First-principles data

1. Ru1 Sn2 (space group I4/mcm, no. 140), palladium atom occupying a ruthenium lattice site, 1-in-8 replacement: mBEEF (remark: doubtful: it includes the strain energy of another functional's geometry) energy of substitution -0.98 eV
2. Li2RaGeSe4 (space group I-42m): DFT-PBEsol effective mass of electrons 0.39 mₑ
3. Te4 Tl4 Zr1 (space group C2/m, no. 12), (110) face, 8.1 Å thick film: DFT-PBEsol surface energy σ 0.35 J/m2
4. V4 W5 (space group C2/m, no. 12), (010) face, 6.5 Å thick film: r2SCAN+SOC (remark: doubtful: it includes the strain energy of another functional's geometry) surface energy σ 3.34 J/m2
5. N1 Ni6 Pd2, (111) surface slab, ≈8-Å-thick layer with the outermost Ni substituted by Cu, indices in the ordered crystal's lattice basis: HSEsol calculated Eg 0.00 eV
6. Al1 Cu1 Pt2 (space group P4/mmm, no. 123), beryllium atom occupying a copper lattice site, 1-in-8 replacement: r2SCAN+D3(BJ)+SOC DOS within ~0.4 eV of EF 0.209 states/eV per atom
7. Ir1 Mn2 Si1 (space group F-43m, no. 216), (110) face, 4.1 Å thick film: HISS workfunction 4.05 eV
8. N1 Zn1 Zr2 (space group R-3m, no. 166), tin atom occupying a zirconium lattice site, 1-in-14 replacement: DFT (r2SCAN) DOS within ~0.4 eV of EF 0.442 states/eV per atom